Task: estimate the r2SCAN+rVV10 result for P-6m2 MoP(10-10) on Aea2 Si2CN4(100).
Answer: shortest distance across 1.69 Å and interface dipole 0.23 eV

Task: estimate the r2SCAN+rVV10 result for a cubic NbC (100)/tetragonal Zn3P2 (001) junction.
Answer: shortest distance across 2.09 Å and interface dipole 0.48 eV